Task: estimate the r2SCAN+SOC result for Ti₂VPd₃Ge₃ (Amm2) (remark: not the ground state; doubtful).
Answer: formation energy per atom -0.57 eV per atom

Q: What does SCAN+rVV10 give for ZrNbAlC (P6₃mc) (remark: doubtful: it includes the strain energy of another functional's geometry)?
A: The formation energy per atom is -0.70 eV per atom.